Calculated properties

Formula  Space group  Case  Theory  Remark  Result  measured
Li2PdSb  F-43m  -  WC  -  electronic DOS in a window of about ±0.4 eV centered on the Fermi energy 0.314 states/eV per atom  -
Sn2Si6C7Ge  Cm  -  r²SCAN  -  length of lattice vector a 22.43 Å; lattice constant b 3.273 Å; c-axis lattice parameter 5.751 Å  -
Hf3ZrPd2(110) surface  P4mm  t_film = 4.6 Å  optB88-vdW  -  calculated E_g 0.00 eV  -
TiCoNi2Al2(010) surface  Cmmm  t_film = 12.4 Å  r²SCAN  -  specific surface energy 1.53 J/m2  -
La4Y2SbP3  Amm2  -  r²SCAN  -  electronic DOS in a window of about ±0.4 eV centered on the Fermi energy 0.726 states/eV per atom; mixing energy relative to La2YSb2 and La2YP2 in the P4/mbm structure 20.93 meV per atom  -
V5Ga3(100) surface  I-4m2  t_film = 9.1 Å  PBEsol  -  specific surface energy 2.41 J/m2  -
BaAu2GaGe(100) surface  P4/nmm  t_film = 4.6 Å  LDA  doubtful: it includes the strain energy of another functional's geometry  specific surface energy 0.94 J/m2  -
cobalt monosilicide (CoSi)  Pnma  (100) surface plane, t_film = 7.9 Å  HSE06  -  E_vac − E_F 5.00 eV  CoSi (P213): work function 4.87 eV (polycrystal)
TiIrCoAl(110) surface  P4mm  t_film = 6.4 Å  r²SCAN  -  electronic DOS in a window of about ±0.2 eV centered on the Fermi energy 0.612 states/eV per atom  -
LaCuGa  P31m  -  r²SCAN+SOC  -  electronic DOS in a window of about ±0.4 eV centered on the Fermi energy 0.539 states/eV per atom  -
BaMg2Sb2  I4/mmm  neutral Vac(Sb), 45-atom host supercell  vdW-DF-cx  -  calculated maximum bandgap in the neighbourhood of the Fermi energy 0.531 eV; calculated energy separation between the highest filled and lowest empty states 0.000 eV  -
Au5SiSb  P4/mmm  neutral Sb interstitial, 28-atom cell  r²SCAN-L  -  electronic DOS in a window of about ±0.4 eV centered on the Fermi energy 0.317 states/eV per atom  -
Hf3Zr3MnSn2  P-62m  As(Sn), 25% As-doped  LDA  -  electronic DOS in a window of about ±0.4 eV centered on the Fermi energy 1.012 states/eV per atom  -
ZrRuRhGa(110) surface  F-43m  t_film = 8.8 Å  PET-OMat-S (machine-learned potential)  -  specific surface energy 1.83 J/m2  -
SrAu2Ga2Sn  -  (11-20)-oriented film, approximately 9 Å thick, with Cd on the outermost Au sites  HSE06  -  calculated E_g 0.00 eV  -
In7GaAs5Sb3  R3m  neutral Vac(As) (site 3 of 5), 48-atom host supercell  r²SCAN  -  average nearest-neighbor outward relaxation at the defect site -0.347 Å; maximum host-atom displacement 0.644 Å  -
GaAlPAs  P3m1  neutral Al(P), vs. pure elements, 36 atoms/cell  HSE06  doubtful: it includes the strain energy of another functional's geometry  energy of formation 4.31 eV  -
WRh4Pt4(001) surface  I4/mmm  t_film = 5.8 Å  LDA  doubtful: it includes the strain energy of another functional's geometry  specific surface energy 3.17 J/m2  -
Zr3Mn3Ge2Si(10-10) surface  P-62m  t_film = 11.3 Å  HSE06  doubtful: it includes the strain energy of another functional's geometry  specific surface energy 2.26 J/m2  -
Au3In4Sb2(100) surface  Immm  t_film = 9.3 Å  HISS  doubtful  E_vac − E_F 4.29 eV  -
Na4BaAs2  R-3m  -  HSE06  -  calculated lowest direct band-gap energy E_dir 1.211 eV  -
WInO4  Cmmm  (010) surface, 10.5 Å film  PBEsol  -  E_vac − E_F 4.43 eV  -
Ta2WMoO11  R3m  nanosheet, 2-layer slab  HLE17  doubtful  hole conductivity effective mass (directional harmonic mean) 1.867 m_e  -
LiScI4  C2/m  nanosheet, 4-layer slab  sX-LDA  -  calculated lowest direct band-gap energy E_dir 2.336 eV  -
RhAg3Zn4  P4/mmm  -  r²SCAN  -  calculated E_g 0.00 eV  -
antiperovskite Sr3GeO(001) surface  Pnma  t_film = 10.6 Å  PBEsol  -  specific surface energy 0.63 J/m2  -
CoNi5(010) surface  Cmmm  t_film = 10.4 Å  HSEsol  doubtful: the run may have ended in a false, metastable or unconverged electronic or spin state  E_vac − E_F 4.54 eV  -
FeIr3  Pm-3m  Ni(Fe), substituted fraction x = 1/8  PBEsol+DMFT  -  max. long-lived d moment (PM state) 1.114 μ_B; max. d-shell μ_inst 2.160 μ_B  -
Hf3Ti3Ni4Zn2  I4/mmm  -  PET-OMat-S (machine-learned potential)  doubtful: the cell and its end members may not have kept one structure  mixing energy relative to Ti3Ni2Zn and Hf3Ni2Zn in the P4/mmm structure 8.842 meV per atom  -
C14 Nb2Ni3Si  -  -  PET-OMat-S (machine-learned potential)  -  formation enthalpy -0.47 eV/atom  -
Ga3Al2P3Sb2  R3m  -  HSE06  -  calculated lowest direct band-gap energy E_dir 0.397 eV  -
GeCu2O4  C2/c  Fe(Ge), substituted fraction x = 1/4  PBEsol+DMFT  -  max. long-lived d moment (PM state) 4.206 μ_B; max. d-shell μ_inst 4.314 μ_B  -